{"compound": "K2NaFeO3(111) surface", "space_group": "Cmme", "system": "outermost layer KNa, subsurface O, from the bulk band edges", "method": "r2SCAN+U", "ionization energy [eV]": 3.44}
{"compound": "zinc-blende CdTe", "space_group": "F-43m", "system": "As on Te's site next to As on Te's site", "method": "HSE06 hybrid DFT", "remark": "a lower state of As_Te–As_Te(-1) may be missing; a lower state of As_Te–As_Te(+1) may be missing", "transition level above valence band (+1/-1) [eV]": 0.54, "transition level below conduction band (+1/-1) [eV]": 0.98}